{"compound": "ZrTa₂", "space_group": "P6₃/mmc", "system": "(101̄0) slab, 9.6 Å slab", "method": "PBEsol", "DOS within ~0.2 eV of E_F [states/eV per atom]": 1.300}
{"compound": "Ca₆Zn₅Ga", "space_group": "Cmmm", "system": "(010) slab, 15.3 Å slab", "method": "PBEsol", "DOS within ~0.2 eV of E_F [states/eV per atom]": 0.720}
{"compound": "ZrNiSi", "space_group": "P4/nmm", "system": "(001) slab, 12.7 Å slab", "method": "TM", "DOS within ~0.2 eV of E_F [states/eV per atom]": 0.564}
{"compound": "Al", "space_group": "P4132", "system": "(001) surface, 6.9 Å film", "method": "HSE06", "DOS within ~0.2 eV of E_F [states/eV per atom]": 0.383}
{"compound": "Pt2AuCu", "space_group": "R-3m", "method": "HISS", "DOS within ~0.2 eV of E_F [states/eV per atom]": 0.309, "Fermi-surface average of v_F [10⁵ m/s]": 10.74}
{"compound": "Hf₃Si", "system": "(100)-oriented slab, thickness ≈ 11 Å", "method": "HSE06", "DOS within ~0.2 eV of E_F [states/eV per atom]": 0.547}
{"compound": "W2Cr", "space_group": "Cmcm", "system": "(001) surface, 10.9 Å film", "method": "r2SCAN", "DOS within ~0.2 eV of E_F [states/eV per atom]": 0.705}
{"compound": "CoCu₃", "space_group": "C2/m", "system": "(010) slab, 6.1 Å slab", "method": "PBEsol", "DOS within ~0.2 eV of E_F [states/eV per atom]": 0.843, "electron spin polarization in an energy window around E_F [%]": -60.20, "largest on-site spin moment [Bohr magnetons]": 1.708}
{"compound": "La₂ScGe₂", "space_group": "P4/mbm", "system": "(100) slab, 14.9 Å slab", "method": "HSE06", "DOS within ~0.2 eV of E_F [states/eV per atom]": 0.498}
{"compound": "MgZrRuRh", "space_group": "F4̄3m", "system": "(110) slab, 4.5 Å slab", "method": "HSE06", "DOS within ~0.2 eV of E_F [states/eV per atom]": 0.579}
{"compound": "TiV₂Ir", "space_group": "F4̄3m", "method": "r²SCAN+D3(BJ)-ATM+SOC", "DOS within ~0.2 eV of E_F [states/eV per atom]": 0.729, "Fermi-surface average of v_F [10⁵ m/s]": 3.593}
{"compound": "Ti₃Rh₂Pd", "space_group": "P4/mmm", "system": "(110) slab, 8.2 Å slab", "method": "HSE12s", "DOS within ~0.2 eV of E_F [states/eV per atom]": 0.721}
{"compound": "Ti₃Se", "space_group": "Cmcm", "system": "(010) slab, 14.1 Å slab", "method": "HSE06", "DOS within ~0.2 eV of E_F [states/eV per atom]": 0.594}
{"compound": "BaRh₂GaAs", "space_group": "I4mm", "system": "(100) slab, 6.3 Å slab", "method": "PBEsol", "DOS within ~0.2 eV of E_F [states/eV per atom]": 0.667}
{"compound": "Nb₃WCN₃", "space_group": "P3m1", "system": "(112̄0) slab, 7.3 Å slab", "method": "HSE06", "DOS within ~0.2 eV of E_F [states/eV per atom]": 0.382}
{"compound": "Y₃PtAl₃Ge₂", "space_group": "P6̄2m", "system": "(101̄0) slab, 6.0 Å slab", "method": "r2SCAN", "DOS within ~0.2 eV of E_F [states/eV per atom]": 0.297}
{"compound": "MoPt₄", "space_group": "I4/mmm", "system": "(110) slab, 5.8 Å slab", "method": "r2SCAN", "DOS within ~0.2 eV of E_F [states/eV per atom]": 1.278}
{"compound": "Ti₅WGe₂Si₂", "space_group": "Cmmm", "method": "r2SCAN", "DOS within ~0.2 eV of E_F [states/eV per atom]": 0.724}
{"compound": "WPd₄", "space_group": "I4/m", "system": "(001) slab, 7.6 Å slab", "method": "r2SCAN", "DOS within ~0.2 eV of E_F [states/eV per atom]": 0.804}
{"compound": "Mg₃VRh₄", "space_group": "R3̄m", "system": "(101̄0) slab, 3.7 Å slab", "method": "rev-vdW-DF2", "DOS within ~0.2 eV of E_F [states/eV per atom]": 0.716}
{"compound": "MoPd₅", "space_group": "Cmmm", "system": "(010) slab, 11.6 Å slab", "method": "r²SCAN+SOC", "DOS within ~0.2 eV of E_F [states/eV per atom]": 0.847}
{"compound": "Mg₂Y₃Sc", "space_group": "P4/mmm", "system": "(101) slab, 10.4 Å slab", "method": "r²SCAN+SOC", "DOS within ~0.2 eV of E_F [states/eV per atom]": 1.391}
{"compound": "Sc₆AgTe₂", "space_group": "P6̄2m", "method": "HSE06", "DOS within ~0.2 eV of E_F [states/eV per atom]": 0.718}
{"compound": "AuCu₃In", "space_group": "Imma", "system": "(001) slab, 19.1 Å slab", "method": "r²SCAN+SOC", "DOS within ~0.2 eV of E_F [states/eV per atom]": 0.285}